a free-standing (100) film of 5 cation layers cut from antipolar orthorhombic (Pbca) ZrO2, indexed on a 10.1 × 5.3 × 5.1 Å cell, bare by r2SCAN+rVV10 (remark: not checked against measurements) -> parent bulk phase energy with the monoclinic (P21/c) bulk set to zero 21.0 meV per cation